First-principles data

Task: estimate the DFT-r2SCAN result for CaSO4 (space group F-43m) (-2% uniaxial strain along [111]).
Answer: me* 0.71 m_0

Task: estimate the PBE+D3(BJ) result for orthorhombic AlAsGaP (space group Pmm2, no. 25) ((010) biaxial strain, ε = -2.4%).
Answer: me* 0.34 m_0

Task: estimate the SCAN result for tetragonal AlN2Y (space group P4/mmm, no. 123).
Answer: me* 0.12 m_0

Q: What does RPBE give for MgZn2O3 (space group Cmc21) (+3% shear strain between [010] and [100])?
A: The me* is 0.25 m_0.

Task: estimate the DFT-PBEsol result for cubic F3MgNa.
Answer: me* 0.55 m_0

Q: What does DFT-PBEsol give for In2GaAl3P6 (space group Cm) (remark: doubtful)?
A: The me* is 0.34 m_0.

Task: estimate the DFT (LDA) result for Sn2SeH2 (space group C2/m).
Answer: me* 0.27 m_0

Q: What does DFT-PBEsol give for cubic perovskite Br3CsSn ((001) biaxial strain, ε = +0.8%)?
A: The me* is 0.08 m_0.

Q: What does DFT (LDA) give for 3R-WS2 (space group R3m)?
A: The me* is 0.51 m_0.

Q: What does rSCAN give for InGaN2 (space group P63mc) (at 4 GPa)?
A: The me* is 0.11 m_0.

Task: estimate the PBE+D3 result for trigonal MgTe2Zn (space group P3m1, no. 156) ((0001) biaxial strain, ε = -2.4%).
Answer: me* 0.13 m_0

Q: What does DFT-r2SCAN give for a nanosheet of Sc2Te3?
A: The me* is 0.55 m_0.